A neutral vacant Ti site (site 1 of 2) in ordered Ba0.5Sr0.5TiO3 in R3m (40-atom cell) was studied in HSE03 (remark: doubtful), where its net spin moment of the cell equals 4 μB.
Within PBE+D3, the (11-20) facet of Al3PAs2 in P3m1 (4.0 Å film) is found to have an ionization potential of 5.76 eV.